Calculated properties

- the gas-phase insertion YCl3 + SiF2 → Y(SiClF2)Cl2: ωB97X-D3(BJ) d(Y-Cl) for the reacting bond of reactant 1 2.43 Å, Y–Cl Mayer bond order in the first reactant (reacting bond) 1.02, Y partial charge in the first reactant (Hirshfeld scheme) 0.87 e
- gas-phase abstraction reaction of YCl3 with CH3 to give YCl2 and CH3Cl: ωB97X-D3(BJ) d(Y-Cl) for the reacting bond of reactant 1 2.43 Å, Y–Cl Mayer bond order in the first reactant (reacting bond) 1.02, Y partial charge in the first reactant (Hirshfeld scheme) 0.87 e
- the reactant complex of the gas-phase silylation YCl3 + Si2Cl6 → Y(SiCl3)Cl2 + SiCl4, singlet: ωB97X-D3(BJ) distance between the Y and Cl atoms whose bond is broken in the reaction 2.47 Å, Mayer bond order of the reaction's scissile Y–Cl bond 0.89, Si···Si separation for the bond broken by the reaction 2.33 Å, Mayer bond order of the Si-Si bond cleaved in the reaction 0.90, Y–Si distance (bond formed in the reaction) 4.02 Å, bond order (Mayer) of the Y–Si bond formed on going from reactants to products 0.00